Simulation summary

tetragonal mercury beryllium telluride (HgBe3Te4) (I-42m) / r2SCAN / electronic contribution to the dielectric constant: 8.16 / min. optical phonon freq. (Γ point): 55 1/cm / highest Γ-point phonon frequency including LO–TO splitting: 486 1/cm / dielectric factor 1/ε∞ − 1/ε0 in the Fröhlich coupling: 0.0314
rhombohedral Cu3TeS3Cl (R3m) / HSE06 / calculated min. direct gap: 2.14 eV / ρ_calc: 4.55 g cm⁻³ / ΔE vs. competing phases: -15 meV atom⁻¹